Ir (Fm-3m), P migration by the interstitial mechanism, under 1 bar each of PH3 and H2, as if the solution stayed dilute and no compound formed
functional: r2SCAN + harmonic transition-state theory
remark: not checked against measurements; the small cell strains the interstitial, raising its energy; the small cell strains the saddle, raising its energy
log10 of the permeability in atoms/(m s) (100 °C): -51.6
log10 of the permeability in atoms/(m s) (400 °C): -18.4
log10 of the permeability in atoms/(m s) (800 °C): -2.8